First-principles data

SnPb5S3TeSe2 (Cm); DFT-r2SCAN (remark: doubtful); conduction-band effective mass: 0.18 mₑ
Cu2HfSe3 (P21/m, monoclinic); HISS+SOC; conduction-band effective mass: 0.53 mₑ
ZrSnS4 (P21/m, monoclinic); HISS; conduction-band effective mass: 0.80 mₑ
NaAlP2Se6 (C2, monoclinic); rVV10; conduction-band effective mass: 0.25 mₑ
Hf3TiS3Se5 (Pm, monoclinic); r²SCAN+D3(BJ) (remark: doubtful); conduction-band effective mass: 0.58 mₑ
Mg2SeTe (P4/mmm, tetragonal); DFT-r2SCAN; conduction-band effective mass: 0.26 mₑ
BaSrNH (Cm, monoclinic); DFT-r2SCAN (remark: doubtful); conduction-band effective mass: 0.58 mₑ
GaAlNP (Pmc21, orthorhombic); OFR2 (remark: doubtful: the gap is so narrow that the bands may be inverted); conduction-band effective mass: 0.26 mₑ
Na2AgCl3 (I4/mmm, tetragonal); LAK; conduction-band effective mass: 0.41 mₑ
In2SeS (P63mc, hexagonal), free-standing 2D crystal, 2L; HISS; conduction-band effective mass: 0.21 mₑ
Ga2AlBAs4 (Cm, monoclinic); r²SCAN+rVV10; conduction-band effective mass: 0.28 mₑ
Y3BiO4Se2 (Amm2, orthorhombic); DFT-PBEsol (remark: doubtful); conduction-band effective mass: 0.93 mₑ
PbN3Br (P21/m, monoclinic); DFT-r2SCAN; conduction-band effective mass: 1.06 mₑ
Co4P4TeSe3 (Pc, monoclinic); DFT-PBEsol; conduction-band effective mass: 1.61 mₑ
SrCaTi2O6 (I-42m, tetragonal); mBEEF; conduction-band effective mass: 0.81 mₑ
Sc4Li3AgSe8 (I-4); DFT-r2SCAN; conduction-band effective mass: 0.77 mₑ
Ga4BP5 (R3m, rhombohedral); rMS-RPBEl; conduction-band effective mass: 0.26 mₑ
cobaltic chloride (R-3, rhombohedral), free-standing 2D crystal, 3L; DFT (LDA) (remark: doubtful); conduction-band effective mass: 6.60 mₑ
W2Mo3Se10 (Cm); r²SCAN+D3(BJ) (remark: doubtful); conduction-band effective mass: 0.60 mₑ
MgCd3HgTe5 (Cm, monoclinic); DFT-r2SCAN; conduction-band effective mass: 0.10 mₑ
In2SiS2Se (P-1, triclinic); HISS (remark: doubtful); conduction-band effective mass: 0.41 mₑ
BiSbV2O8 (I-4, tetragonal); r²SCAN+rVV10; conduction-band effective mass: 1.01 mₑ
potassium manganese trichloride (P21/m, monoclinic); HISS (remark: not the ground state); conduction-band effective mass: 0.47 mₑ
BaCaP2 (P-6m2, hexagonal); DFT-PBEsol (remark: doubtful: the gap is so narrow that the bands may be inverted); conduction-band effective mass: 0.28 mₑ